First-principles data

Task: estimate the HSE06 ΔSCF on r2SCAN+rVV10 geometries result for a surface Ge atom (bonded to 4 Ge, and to Zr of the adsorbate; 1.7 Å below the adsorbate-free surface's top heavy atom) beside the adsorbed product of the step Zr(NMe2)4 → Zr(NMe2)3* + NMe2* on clean Ge(100)-p(2×2) with buckled dimers (surface coverage 0.78 nm⁻²) (remark: its lab check passed, but had no case like this; a 3p hole stands in for the 3d one; the product may have lower forms).
Answer: Ge 3d5/2 core ionization energy (relative to the vacuum level of the surface with no adsorbate, calibrated using one experimental peak) 33.80 eV and EB(Ge 3d5/2) − EB(substrate Ge 3d5/2) -0.03 eV

Task: estimate the r2SCAN ΔSCF on r2SCAN+rVV10 geometries result for a surface Ge atom (bonded to H and 2 Ge, and to Zn of the adsorbate; 1.4 Å below the adsorbate-free surface's top heavy atom) beside reacted ZnEt2 (split into C2H5Zn (on Ge and O) and C2H5 (on Si)) on Si0.5Ge0.5(100) with Si–OH and Ge–H on every dimer, alternating sides along the dimer row (surface coverage 0.82 nm⁻²) (remark: its lab check passed, but had no case like this; one random arrangement of the alloy; a 3p hole stands in for the 3d one; other products may be lower).
Answer: Ge 3d5/2 core ionization energy (relative to the vacuum level of the surface with no adsorbate, calibrated using one experimental peak) 33.26 eV, EB(Ge 3d5/2) − EB(substrate Ge 3d5/2) -0.06 eV, Ge 3d5/2 BE shift from the substrate line (initial-state part only) -0.26 eV and Ge 3d5/2 final-state shift vs. the substrate line 0.20 eV